formula, space group, theory, remark, heat of formation [eV/atom]
ScInCS, P2/m, HSE06 hybrid DFT, doubtful: it includes the strain energy of another functional's geometry, -0.54
UCr₄C₄, I4/m, mBEEF, doubtful: it includes the strain energy of another functional's geometry, 0.06
NbIrCu₄, F-43m, HSE06 hybrid DFT, -, -0.12
Sb₂AgTe₄, P3m1, PET-OMat-S (machine-learned potential), doubtful: it includes the strain energy of another functional's geometry, 0.06
TaPt3Se6Te2, P3m1, rev-vdW-DF2, -, -0.41
Bi₂RuAlO₆, R-3, r2SCAN meta-GGA, -, -1.67
ordered Ga₀.₈₇₅Al₀.₁₂₅Te, P3m1, rVV10, -, -0.34
Pb₂H₇NS, Cc, HSE06 hybrid DFT, doubtful: it includes the strain energy of another functional's geometry, -0.03